Simulation summary

When KNaLiVS4 (I-4) is calculated with PBEsol, the elastic-constant Debye temperature T$_{D}$ is 234.7 K. We ran PBEsol on Sr4SnGeO8 (C2/m) and found that its elastic-constant Debye temperature T$_{D}$ is 485.3 K. We ran PBEsol on YNiCuZn (R3m, No. 160) and found that its elastic-constant Debye temperature T$_{D}$ is 311.5 K. We ran PBEsol on Rb2AuCuS2 (C2/m) and found that its elastic-constant Debye temperature T$_{D}$ is 136.8 K. When Sc$_{2}$AlN$_{3}$ (Pmmm, No. 47) is calculated with LDA, the elastic-constant Debye temperature T$_{D}$ is 973.6 K. We ran PBEsol on HgMgC$_{4}$N$_{4}$S$_{4}$ (I$\bar{4}$, No. 82) and found that its elastic-constant Debye temperature T$_{D}$ is 130.0 K. We ran PET-MAD-S 1.6 (machine-learned potential) on CaGeTeSe (P2/m) and found that its elastic-constant Debye temperature T$_{D}$ is 283.1 K. When K2AlGaTe4 (I-42m) is calculated with LDA, the elastic-constant Debye temperature T$_{D}$ is 195.5 K. When Zn7S2Se3Te2 (R3m) is calculated with PBEsol, the elastic-constant Debye temperature T$_{D}$ is 271.6 K. We ran HSE06 on Ta$_{5}$Pt (Cmmm, No. 65) and found that its elastic-constant Debye temperature T$_{D}$ is 247.5 K. When Sc3InYN5 (R3m) is calculated with PBEsol, the elastic-constant Debye temperature T$_{D}$ is 685.8 K. When Ga3AlN3P (R3m) is calculated with PBEsol, the elastic-constant Debye temperature T$_{D}$ is 574.3 K. We ran PBEsol on HfZrCN (Pmn2$_{1}$, No. 31) and found that its elastic-constant Debye temperature T$_{D}$ is 547.9 K. When TaPt$_{2}$Al (P4/mmm, No. 123) is calculated with PBEsol, the elastic-constant Debye temperature T$_{D}$ is 280.6 K. We ran PBEsol on MgSc$_{2}$Zr (P4mm, No. 99) and found that its elastic-constant Debye temperature T$_{D}$ is 345.1 K. We ran rVV10 on SrPbCl$_{2}$I$_{2}$ (P$\bar{1}$, No. 2) and found that its elastic-constant Debye temperature T$_{D}$ is 125.6 K. We ran AM05 on MgTl2SiTe4 (I-42m) and found that its elastic-constant Debye temperature T$_{D}$ is 137.0 K. When InGaAlAs3 (C2221) is calculated with PET-OMAD-S+D3(BJ) (machine-learned potential), the elastic-constant Debye temperature T$_{D}$ is 285.8 K. When ordered Mg$_{0.5}$Zn$_{0.5}$Sr (Fm$\bar{3}$m, No. 225) is calculated with PBEsol, the elastic-constant Debye temperature T$_{D}$ is 214.2 K. When TaRh$_{2}$Ni (P4/mmm, No. 123) is calculated with HSE06, the elastic-constant Debye temperature T$_{D}$ is 425.8 K. We ran PBEsol on ordered ZnS$_{0.25}$Te$_{0.75}$ (P3m1, No. 156) and found that its elastic-constant Debye temperature T$_{D}$ is 238.5 K. When In$_{3}$ScO$_{6}$ (R$\bar{3}$, No. 148) is calculated with PBEsol, the elastic-constant Debye temperature T$_{D}$ is 441.4 K. When Na$_{3}$LiB$_{2}$F$_{10}$ (C2/m, No. 12) is calculated with PBEsol, the elastic-constant Debye temperature T$_{D}$ is 361.4 K. We ran PET-MAD-S 1.6 (machine-learned potential) on InGaB$_{2}$P$_{4}$ (Amm2, No. 38) and found that its elastic-constant Debye temperature T$_{D}$ is 525.1 K.